Simulation summary

According to DFT (r2SCAN), a (221)-oriented A15 Ti3Ir surface has a surface energy of 2.2 J/m².

According to DFT (r2SCAN), a (010)-oriented Ca23CrSn4O32 surface [P2/m] has a surface energy of 0.8 J/m².

At the r2SCAN+rVV10 level, a (3-1-21)-oriented Th3Pd4 surface [R-3] shows a surface energy of 1.6 J/m².

According to DFT (r2SCAN), the (10-1) surface of As2Se5 [P-1] (remark: perhaps lowered by a distortion) has a surface energy of 0.2 J/m².

According to DFT (r2SCAN), a (0001)-oriented SrCa2P2 surface [P-3m1] has a surface energy of 0.6 J/m².

At the DFT (r2SCAN) level, a (111)-oriented L21 Pd2TiIn surface shows a surface energy of 1.6 J/m².

According to DFT (r2SCAN), the (001) surface of Bi31RuO32Se16 [P4mm] has a surface energy of 0.4 J/m².

According to DFT (r2SCAN), a (111)-oriented VMnCoGa surface [P-43m] has a surface energy of 2.2 J/m².

According to DFT (r2SCAN), a (110)-oriented AuCu3-type LuPt3 surface has a surface energy of 2.0 J/m².

At the DFT (r2SCAN) level, the (21-30) surface of TaN [P-62m] shows a surface energy of 3.1 J/m².

At the r2SCAN+rVV10 level, a (110)-oriented Cd4GeSe6 surface [Cc] shows a surface energy of 0.5 J/m².

At the r2SCAN+rVV10 level, a (01-11)-oriented Fe5Ge surface [P-3m1] shows a surface energy of 2.5 J/m².

According to r2SCAN+rVV10, a (001)-oriented ZnIn2TeS3 surface [P2/m] has a surface energy of 0.1 J/m².

At the DFT (r2SCAN) level, a (210)-oriented AlGe surface [P2_1/c] shows a surface energy of 0.7 J/m².

At the DFT (r2SCAN) level, a (112)-oriented Fe11Ru5 surface [P4/mmm] shows a surface energy of 2.7 J/m².

At the DFT (r2SCAN) level, a (213)-oriented tetragonal mercury oxide surface shows a surface energy of 0.2 J/m².